Simulation summary

r²SCAN run on wurtzite beryllia (P63mc, #186), B(Be) defect, in its lowest form at each charge (remark: not checked against measurements) finished: relaxation volume ΔV_rel of the -1 charge state, Fermi energy at the valence band edge = 5.4 Å^3, ΔV_rel (q = -1, E_F = E_C) = -2.5 Å^3, strain derivative of the defect formation energy, dE_f/dε, for biaxial tension in the (001) plane, q = -1, E_F at the VBM = -194 meV/%, minimum ∂E_form/∂ε over orientations, uniaxial tension along [100] with lateral relaxation, charge state -1, Fermi level at E_v = -108 meV/%, max. dE_f/dε over orientations (uniaxial stress ∥ [100], tensile ε > 0, q = -1, E_F = E_VBM) = -4 meV/%
HSE run on 4H-silicon carbide, Ag(Si) defect, in its lowest form at each charge (remark: not checked against measurements) finished: relaxation volume ΔV_rel of the +1 charge state, Fermi energy at the valence band edge = 8.1 Å^3, ΔV_rel (q = +1, E_F = E_C) = 8.5 Å^3, strain derivative of the defect formation energy, dE_f/dε, for biaxial tension in the (001) plane, q = +1, E_F at the VBM = -213 meV/%, minimum ∂E_form/∂ε over orientations, uniaxial tension along [100] with lateral relaxation, charge state +1, Fermi level at E_v = -126 meV/%, max. dE_f/dε over orientations (uniaxial stress ∥ [100], tensile ε > 0, q = +1, E_F = E_VBM) = -63 meV/%
r²SCAN run on silicon (Si), Sn(Si)–N(i) center, in its lowest form at each charge finished: relaxation volume ΔV_rel of the -1 charge state, Fermi energy at the valence band edge = 13.6 Å^3, ΔV_rel (q = -1, E_F = E_C) = 16.4 Å^3, lower bound over defect orientations of the formation energy change per unit tensile biaxial strain in the (001) plane, charge -1, Fermi level at VBM = -196 meV/%, (dE_f/dε_∥)_max over orientations, (001) biaxial strain, tension positive, q = -1, E_F = E_VBM = 82 meV/%, minimum ∂E_form/∂ε over orientations, uniaxial tension along [110] with lateral relaxation, charge state -1, Fermi level at E_v = -117 meV/%, max. dE_f/dε over orientations (uniaxial stress ∥ [110], tensile ε > 0, q = -1, E_F = E_VBM) = 98 meV/%
HSE run on monoclinic zirconium dioxide (P21/c, #14), F(O)–V(Zr) center, in its lowest form at each charge (remark: not checked against measurements) finished: relaxation volume ΔV_rel of the -3 charge state, Fermi energy at the valence band edge = 6.2 Å^3, ΔV_rel (q = -3, E_F = E_C) = 7.9 Å^3, strain derivative of the defect formation energy, dE_f/dε, for biaxial tension in the (001) plane, q = -3, E_F at the VBM = -210 meV/%, first derivative of the defect formation energy with respect to tensile strain, [100] uniaxial stress, q = -3, Fermi level pinned at the top of the valence band = -145 meV/%
DD-r2SCAN run on monoclinic HfO2 (P21/c), F on O's site next to Ti on Hf's site, in its lowest form at each charge (remark: not checked against measurements) finished: defect relaxation volume for q = 0 = -1.6 Å^3
r²SCAN run on corundum (aluminum oxide), F(O)–F(O) center, in its lowest form at each charge (remark: not checked against measurements) finished: defect relaxation volume for q = 0 = 10.4 Å^3, formation energy sensitivity to equibiaxial tensile strain in the (001) plane for the defect with charge 0, ∂E_form/∂ε = -368 meV/%, lowest slope of formation energy vs. tensile strain among defect orientations, uniaxial stress along [100], charge 0 = -157 meV/%, strain sensitivity of the defect formation energy under [100] uniaxial tensile stress, signed maximum over orientations (q = 0) = -75 meV/%
r²SCAN run on CoSi (P213), interstitial C, most stable site, C next to 2 Si and 3 Co (remark: rough, from a coarse k-mesh) finished: defect relaxation volume = 10.8 Å^3
HSE run on beta-silicon nitride, Ta(i) defect, in its lowest form at each charge (remark: not checked against measurements) finished: relaxation volume ΔV_rel of the +2 charge state, Fermi energy at the valence band edge = 3.8 Å^3, ΔV_rel (q = +2, E_F = E_C) = 8.2 Å^3
GGA-PBEsol run on Ag (Fm-3m), W on Ag's site (remark: this method missed its lab check) finished: defect relaxation volume = -0.8 Å^3, biaxial strain coefficient of the formation energy, (111) plane, tensile strain positive = 7 meV/%, ∂E_form/∂ε for [100] uniaxial loading with free lateral relaxation, tensile strain positive = 1 meV/%
GGA-PBEsol run on rutile germania (P42/mnm, #136), F(i) defect, in the lowest form on its migration path (remark: a rival form or path lies close; not checked against measurements) finished: relaxation volume ΔV_rel of the -1 charge state, Fermi energy at the valence band edge = 7.3 Å^3, ΔV_rel (q = -1, E_F = E_C) = -1.0 Å^3
r²SCAN run on zircon-type hafnium orthosilicate, V(O)–H(i) center, in its lowest form at each charge (remark: not checked against measurements) finished: relaxation volume ΔV_rel of the -2 charge state, Fermi energy at the valence band edge = 1.9 Å^3, ΔV_rel (q = -2, E_F = E_C) = -6.0 Å^3
r²SCAN run on AlN2Ti (I41/amd, #141), O bound to the N vacancy, O next to 3 Al and 3 Ti (remark: rough, from a coarse k-mesh) finished: defect relaxation volume = 0.5 Å^3